Calculations on a Cl atom (bonded to Al; accepting 2 H bonds from O) of intact adsorbed [AlMe2Cl]2 on low-cristobalite SiO2 (101) facet terminated by single silanols at 4.9/nm² (coverage 0.61 per nm²) with r2SCAN on r2SCAN+rVV10 geometries (remark: partly dissociated, with a bond stretched by over 18%) yield a Bader charge of Cl (ground state) of -0.79 e, a Bader charge of Cl (with the core hole, counting its charge) of -0.01 e and an adsorbate's gain of Bader electrons with the core hole (which overstates the charge transfer) of 0.11.
Calculations on HMe-amd adsorbed on Al-terminated Ni2Al3(10-11) (HMe-amd: N,N'-dimethylacetamidine) with RPBE//rev-vdW-DF2 (remark: the same calculation in rev-vdW-DF2 missed its lab check) yield an adsorption energy (negative if bound) of -1.27 eV and a formation energy (against CH4(g), NH3(g) and H2(g)) of 4.05 eV.
With RPBE, we obtain for Co diffusion along the coincidence interface of Rh(111) with Ti-terminated TiN(111) (matched at 16:13 surface cells, rotated by 13.9°, TiN strained by -0.4% and -0.4%) (remark: the same calculation in r2SCAN missed its lab check; an idealized interface) a segregation energy from its most stable site in bulk Rh (negative if bound) of -0.04 eV.
With r2SCAN+rVV10//rev-vdW-DF2, we obtain for the reaction 5 MoOCl4(g) + 13/3 Si3H8(g) → Mo5Si3(s) + 5 SiCl4(g) + 5 SiO(g) + 52/3 H2(g) (remark: this method missed its lab check, putting depositions too far uphill) an electronic reaction energy of -9.05 eV, a reaction free energy with each gas at 1 bar (200 °C) of -19.03 eV, a reaction free energy with each gas at 1 bar (300 °C) of -20.90 eV and a reaction free energy with each gas at 1 bar (400 °C) of -22.79 eV.
With DFT (PBEsol), we obtain for the band of the Mo-F stretch of F bonded to Mo and Ru (mixed with the skeletal bend at Mo bonded to five F and three Ru; skeletal bend at Ru bonded to F and 9 Ru; the lower in wavenumber of 2 such; one mode per cell) at the reacting site after the step MoF6 → MoF5* + F* on pristine Ru(0001) (1.0 nm² cell) (remark: not checked against measurements; the product may have lower forms) an infrared intensity (per cell, field normal to the surface) of 0.0 km/mol.
With DFT (r2SCAN), we obtain for antimony replacing indium in zincblende indium monophosphide (net spin 1 μB at charge +1 and 0 μB at charge 0) (remark: such values missed their lab check) a relaxation energy (charge +1, from the geometry of charge 0) of 0.17 eV, a Huang Rhys factor (charge +1, from the geometry of charge 0) of 8.2, an effective phonon energy (charge +1, along the +1/0 configuration coordinate) of 19 meV, a relaxation energy (charge 0, from the geometry of charge +1) of 0.17 eV, a Huang Rhys factor (charge 0, from the geometry of charge +1) of 8.0 and an effective phonon energy (charge 0, along the +1/0 configuration coordinate) of 19 meV.
Calculations on the tetragonal (P42/nmc) phase of HfO2 doped with Gd on 12.5% of cation sites, with 3.12% of the O sites vacant for charge compensation (clamped to the polar phase's (111) plane at 0% biaxial strain, in its own lowest orientation, one quasi-random Hf28Gd4O62 cell) with HSE06 on r2SCAN+rVV10 geometries (remark: not checked against measurements; the tetragonal cell is distorted, and is tetragonal only on average; 4f levels left out) yield a calculated band gap (counting any defect levels) of 6.00 eV.
Calculations on the gas-phase ion-pair formation e⁻ + ZrH(iPr)3 → ZrH(iPr)2⁺ (rearranged) + iPr⁻ + e⁻ with ωB97M-V//ωB97X-D3(BJ) (remark: not checked against measurements) yield a thermochemical threshold energy at 0 K of 8.24 eV.
Calculations on the reaction GaCl(g) → GaCl* (adsorption of a growth species) on clean GaAs(001)-c(4×4)α surface (1.28 nm² cell) with RPBE//r2SCAN+rVV10 (remark: not checked against measurements; a bond of the slab itself opens) yield an adsorption energy (negative if bound) of -0.59 eV.
Calculations on an O atom (bonded to 2 In and 2 Ga; 3.18 Å from the defect) at interstitial H (charge +1; as a hydroxyl; nearest metals Ga at 2.4 Å, Ga at 2.4 Å, Ga at 2.4 Å, In at 2.8 Å and In at 2.9 Å) in amorphous In-Ga mixed oxide with a molar In-to-Ga ratio of 2:1 with LAK on r2SCAN geometries (remark: such values missed their lab check; a learned potential made the glass) yield a quadrupole coupling C_Q of ¹⁷O of 1.57 MHz.
With PBEsol on HSE06 geometries, we obtain for a pair made of gallium replacing aluminum and yttrium replacing aluminum in w-aluminium nitride (charge +1, spin 1/2, about C1 symmetry, nucleus: Ga with 4 N at 1.90 to 1.97 Å, part of the defect, 1.97 Å from the atom with the most spin) a quadrupole coupling eQVzz/h of ⁶⁹Ga of 19.4 MHz and a net spin on the atom (in its Voronoi cell) of -0.001 electrons.
With r2SCAN ΔSCF on r2SCAN+rVV10 geometries, we obtain for a Cl atom (bonded to 2 Zn of the surface) of reacted TaCl5 (split into Cl4Ta (on O and Zn) and Cl (on Zn)) on hydroxylated wurtzite ZnO(0001), with 5.6 bridging OH per nm² (coverage 0.92 per nm²) (remark: its lab check passed, but had no case like this; the slab has an unscreened polarization field; the slab's own field lowers the top's lines by roughly 0.2 eV against the substrate's; other products may be lower) a core-level Cl 2p3/2 binding energy (from the vacuum level of the adsorbate-free surface, calibrated to one measured line) of 201.47 eV.